Computed values

compound & symmetry & case & method & remark & density of states within about 0.4 eV of the Fermi energy [states/eV per atom] \\
\hline
Ni2AgSn & R-3m & Cu substituting for Ag, under +1.6% of biaxial strain in the (111) plane, 25% Cu & DFT-PBEsol & - & 0.630 \\
HfZr₂CN₂ & P3̄m1, #164 & B(C) defect, 1 in 4 & DFT-r2SCAN & - & 0.259 \\
TaMo3S6Se2 & Pm & neutral Mo interstitial, 24-atom cell & PBE+D3(BJ) & doubtful: the cells may differ in a second way, such as a distortion that only some of them made, so their differences needn't come from the stated change & 0.241 \\
PtPd₂ & P3̄m1, #164 & Ga(Pt) defect, 1 in 9 & DFT-PBE & doubtful & 1.330 \\